When the reaction Cl* + SiMe3* → SiMe3Cl (ligand's removal by a reducing agent's fragment; following SiMe3Cl → SiMe3* + Cl*; the grafted Si is bonded to three Ta of the surface) on clean Ta(110) (cell cross-section 1.23 nm² parallel to the surface) is calculated with RPBE//r²SCAN+rVV10 (remark: not checked against measurements), the activation barrier is 1.69 eV and the overall barrier (largest rise from any state to a later one, desorption included) is 1.69 eV.
When the etch step *NH2 + *NH → *N + NH3(g) (NH3 forming from NH2 and a neighbouring NH; once the site has reacted with 3 HCl) on bare (001) surface of β-Mo$_2$N (simulation cell with a 1.44 nm² cross-section parallel to the surface) is calculated with r²SCAN+rVV10 (remark: not checked against measurements; r2SCAN+rVV10's magnetism here may be an artefact; the initial surface may have a lower form; the surface is metastable, as it has a lower form), the activation barrier is 1.83 eV.